* BiIMnSe2 (space group C2/m, no. 12): DFT-HSE06 (remark: not the ground state) calculated largest Eg near the Fermi energy 1.841 eV, calculated HOMO-LUMO energy gap ΔEHL 1.841 eV, largest atomic spin magnetic moment 4.534 Bohr magnetons
* Ag2In3La3Rh (space group P-62m, no. 189): DFT-PBEsol (remark: without LO-TO splitting) highest phonon wavenumber at q = 0 (without LO–TO splitting) 169 1/cm
* Cl4MgTl2 (space group C2/m, no. 12), O substitutional on Cl (O_Cl) (2-fold site), 8.33% O-doped: DFT-HSE06 unit-cell parameter a 12.87 Å, b lattice parameter 3.887 Å, lattice parameter c 8.393 Å, doped-site bond distance d_avg, averaged over the 2 nearest neighbours 1.997 Å, lattice volume change on a per-atom basis -2.588 %
* AgAl4Co6Rh5 (space group Cm, no. 8): DFT-HSE06 (remark: doubtful: it includes the strain energy of another functional's geometry) ΔEf -0.55 eV/atom
* HfPtAl (space group P-62c), Ni substituting for Pt (9-fold site), 1 in 12: DFT-HSE06 energy of substitution 1.50 eV
* CoGaGe(100) surface (space group P4/nmm, no. 129), t_film = 9.8 Å: BEEF-vdW WF 4.92 eV
* SnTiZr(001) surface (space group I4/mmm, no. 139), t_film = 7.8 Å: DFT-r2SCAN avg. NN distance rNN 2.863 Å, film thickness (nucleus to nucleus) 4.825 Å, shortest interatomic distance 2.858 Å
* ordered InSe0.75S0.25 (space group Pm, no. 6), 2D sheet, thickness 1 layer: HSE06+D3 (remark: doubtful) ionization energy 6.50 eV